1. Mo in Im-3m, F(off-centre, vacant Mo site)–S(Mo site) pair, 108-site supercell, pair separation 2.60 Å, lattice-site separation 3.15 Å, no common host neighbors, F coordinated by 4 Mo: RPBE on rescaled r2SCAN geometries (remark: the same calculation in r2SCAN missed its lab check on indium's pairs in Cu and Ag; may include binding to the vacancy beside F) binding energy (positive for attraction) 0.893 eV
2. Ru in P63/mmc, pair of substitutional Cu and S atoms on the Ru sublattice, 96-site supercell, pair separation 3.42 Å, lattice-site separation 3.79 Å, 4 common host neighbors: PBEsol on rescaled r2SCAN geometries (remark: the same calculation in r2SCAN missed its lab check on indium's pairs in Cu and Ag) binding energy (positive for attraction) 0.065 eV
3. Cu in Fm-3m, pair of substitutional Al and Co atoms on the Cu sublattice, 108-site supercell, pair separation 2.55 Å, lattice-site separation 2.53 Å, 4 common host neighbors: r²SCAN (remark: this method missed its lab check on indium's pairs in Cu and Ag; a lower filling of the d orbitals may be missing) binding energy (positive for attraction) 0.036 eV